DFT results

LDA run on parallel two-layer stack with ZrSe2 (AbC) below and SnSe2 (AbC) above, sites lettered from the bottom, anions in capitals, strained to a common lattice (remark: not checked against measurements) finished: E_VBM − E_vac (top side) = -5.804 eV, conduction band minimum relative to the top vacuum level = -5.573 eV
optB86b-vdW run on R-type MoS2 homobilayer with AbA BcB stacking, at +4% biaxial strain, sites lettered from the bottom, anions in capitals (remark: not checked against measurements) finished: E_VBM − E_vac (top side) = -5.499 eV, conduction band minimum relative to the top vacuum level = -5.037 eV
rev-vdW-DF2 run on 4L WSe2 (AbA BaB AcA CaC), sites lettered from the bottom, anions in capitals (remark: not checked against measurements) finished: E_VBM − E_vac (top side) = -5.128 eV, conduction band minimum relative to the top vacuum level = -4.055 eV
optB86b-vdW run on 180°-twisted SnSe2 bilayer with AbC AcB stacking, under a vertical pressure of 8 GPa, sites lettered from the bottom, anions in capitals (remark: not checked against measurements) finished: E_VBM − E_vac (top side) = -5.721 eV, conduction band minimum relative to the top vacuum level = -5.370 eV
rev-vdW-DF2 run on a 5-layer stack of BN in Ab Bc Ab Ba Cb stacking, sites lettered from the bottom, anions in capitals (remark: not checked against measurements) finished: E_VBM − E_vac (top side) = -6.038 eV, conduction band minimum relative to the top vacuum level = -1.926 eV
HSE06 on r2SCAN+rVV10 geometries run on parallel two-layer stack with HfSe2 (AbC) below and SnSe2 (AbC) above, sites lettered from the bottom, anions in capitals, strained to a common lattice (remark: not checked against measurements) finished: Γ-point valence band edge referenced to the upper vacuum level = -6.228 eV, layer 1 contribution to the VBM (layers counted from the bottom) = 98 %, layer 2 contribution to the VBM (layers counted from the bottom) = 2 %, M-valley conduction band edge E_c relative to the vacuum level on the upper side = -5.060 eV, layer-projected weight of the conduction band minimum (CBM) on layer 1 from the bottom = 31 %, layer-projected weight of the conduction band minimum (CBM) on layer 2 from the bottom = 69 %
r2SCAN+rVV10 run on 180°-twisted PtS2 bilayer with AbC AcB stacking, under a vertical pressure of 2 GPa, sites lettered from the bottom, anions in capitals (remark: not checked against measurements) finished: VBM relative to the vacuum level above (at 0.23 of the way from Γ to K) = -5.944 eV, layer 1 contribution to the VBM (layers counted from the bottom) = 55 %, layer 2 contribution to the VBM (layers counted from the bottom) = 45 %, E_CBM − E_vac(top) at 0.50 of the way from Γ to M = -4.737 eV, layer-projected weight of the conduction band minimum (CBM) on layer 1 from the bottom = 41 %, layer-projected weight of the conduction band minimum (CBM) on layer 2 from the bottom = 59 %
LDA run on α-In2Se3/α-In2Se3 bilayer (top layer fourfold side up, bottom layer fourfold side down, stacking AbBcA BaCcB), at -2% biaxial strain, sites lettered from the bottom, anions in capitals (remark: not checked against measurements; a layer's own planes slip at some shifts, so it may keep its form only by symmetry) finished: E_VBM − E_vac (top side) = -4.968 eV, conduction band minimum relative to the top vacuum level = -4.437 eV